Simulation summary

| Formula | Symmetry | Theory | Cell volume per atom [Å^3/atom] |
|---|---|---|---|
| KMgAs | P4/nmm | PET-OMat-S+D3(BJ) (machine-learned potential) | 25.9 |